DFT results

formula, system, theory, remark, result
amorphous In-Ga-Zn oxide (In:Ga:Zn = 1:1:4), "O atom (bonded to 1 Ga and 2 Zn; 3.29 Å from the defect) at an O vacancy holding one H (charge +1; as H on metal; the missing O was bonded to 4 Zn; nearest metals Zn at 1.9 Å, Zn at 2.1 Å, Zn at 2.4 Å, Zn at 2.8 Å and Zn at 2.9 Å)", r2SCAN, "not checked against measurements; a learned potential made the glass; without the cell's charged background, about 0.2 eV higher per unit of positive charge; with the core hole its sign may differ", initial-state O 1s binding energy relative to the average for oxygen in the defect-free film -0.12 eV; change in the atom's initial-state O 1s binding energy on introducing the defect 0.08 eV
"Si(100)-(2×1), with one OH and one H on each dimer, and every OH on the same side of the row", "Mo atom (bonded to 2 O and 2 Cl, and to O of the surface) of intact adsorbed MoO2Cl2, coverage 0.85 per nm²", PBEsol ΔSCF on r²SCAN+rVV10 geometries, "its lab check passed, but had no case like this; its calibration, in a metal, may not carry over; at best metastable, as a reacted form is lower; less sure, as electrons probably drifted into a level that the hole pulls down; functionals disagree widely; less sure for a transition metal in a compound", "Mo 3d5/2 BE (vs. E_vac of the adsorbate-free surface, one-point calibration to experiment) 235.45 eV"